Q: What does ωB97M-V//ωB97X-D3(BJ) give for the formation of RuH(O)3(SiH3O) from RuO4 and SiH4 via gas-phase addition (remark: not checked against measurements; a species has a lower, rearranged form)?
A: The reaction enthalpy ΔHr (298 K) is 6.3 kJ mol⁻¹, the free enthalpy of reaction ΔrG at 100 °C and 1 bar is 47.6 kJ mol⁻¹, the free enthalpy of reaction ΔrG at 200 °C and 1 bar is 59.0 kJ mol⁻¹, the free enthalpy of reaction ΔrG at 300 °C and 1 bar is 70.1 kJ mol⁻¹ and the free enthalpy of reaction ΔrG at 400 °C and 1 bar is 81.1 kJ mol⁻¹.

Task: estimate the r2SCAN-D4//PBE0-D3(BJ) result for the gas-phase reaction B(OiPr)3 + HF → BF(OiPr)2 + iPrOH (remark: not checked against measurements).
Answer: ΔrH(298 K) -14.4 kJ mol⁻¹

Task: estimate the r2SCAN-D4//ωB97X-D3(BJ) result for the oxo-transfer reaction MoO3 + CO → MoO2 + CO2 in the gas phase (remark: the same calculation in ωB97M-V missed its lab check on transition metals' reaction enthalpies).
Answer: reaction enthalpy ΔHr (298 K) 20.3 kJ mol⁻¹

Task: estimate the r2SCAN+rVV10//PBE0-D3(BJ) result for the gas-phase reaction Mo(PhEt)2 → Mo(cyclo[C(CH2)CHCHCHCHCH])(PhEt) + CH3 (PhEt: ethylbenzene) (remark: not checked against measurements).
Answer: heat of reaction, ΔH, at 298 K 282.2 kJ mol⁻¹

Q: What does rev-vdW-DF2//PBE0-D3(BJ) give for the gas-phase reaction Sc(N(CH3)2)3 → Sc(N(CH3)2)2(CH3N) + CH3 (remark: not checked against measurements)?
A: The heat of reaction, ΔH, at 298 K is 330.3 kJ mol⁻¹.

Q: What does ωB97M-V//ωB97X-D3(BJ) give for the bimolecular gas-phase exchange WOF4 + AlH(CH3)2 → WH(O)F3 + Al(CH3)2F (remark: not checked against measurements)?
A: The reaction enthalpy ΔHr (298 K) is -65.0 kJ mol⁻¹, the free enthalpy of reaction ΔrG at 100 °C and 1 bar is -72.1 kJ mol⁻¹, the free enthalpy of reaction ΔrG at 200 °C and 1 bar is -73.9 kJ mol⁻¹, the free enthalpy of reaction ΔrG at 300 °C and 1 bar is -75.7 kJ mol⁻¹ and the free enthalpy of reaction ΔrG at 400 °C and 1 bar is -77.5 kJ mol⁻¹.

Q: What does PW6B95-D3(BJ)//ωB97X-D3(BJ) give for the gas-phase ligand exchange Al(CH3)2Cl + BH3 → AlH(CH3)Cl + BH2CH3 (remark: not checked against measurements)?
A: The reaction enthalpy ΔHr (298 K) is -9.2 kJ mol⁻¹.

Task: estimate the ωB97M-V//ωB97X-D3(BJ) result for the insertion channel of the gas-phase SiF2 + NbCl5 reaction leading to Nb(SiClF2)Cl4 (remark: this method missed its lab check on transition metals' reaction enthalpies).
Answer: reaction enthalpy ΔHr (298 K) -131.3 kJ mol⁻¹, free enthalpy of reaction ΔrG at 100 °C and 1 bar -70.1 kJ mol⁻¹, free enthalpy of reaction ΔrG at 200 °C and 1 bar -53.1 kJ mol⁻¹, free enthalpy of reaction ΔrG at 300 °C and 1 bar -36.2 kJ mol⁻¹ and free enthalpy of reaction ΔrG at 400 °C and 1 bar -19.5 kJ mol⁻¹

Q: What does CCSD(T)//PBE0-D3(BJ) give for the gas-phase reaction InMe2(NEt2) → InMe2(NHEt) + C2H4 (remark: not checked against measurements)?
A: The ΔrH(298 K) is 72.2 kJ mol⁻¹.

Q: What does ωB97M(2)//PBE0-D3(BJ) give for the gas-phase reaction MgF2 + NH3 → MgF(NH2) + HF (remark: not checked against measurements)?
A: The ΔrH(298 K) is 113.2 kJ mol⁻¹.

Task: estimate the r2SCAN+rVV10//PBE0-D3(BJ) result for the gas-phase reaction RhCl(PF3)2 → Rh(PF3)2 + Cl (remark: not checked against measurements).
Answer: heat of reaction, ΔH, at 298 K 379.0 kJ mol⁻¹

Q: What does r2SCAN+rVV10//PBE0-D3(BJ) give for the gas-phase reaction HfBr4 → HfBr3 + Br (remark: not checked against measurements)?
A: The heat of reaction, ΔH, at 298 K is 438.6 kJ mol⁻¹.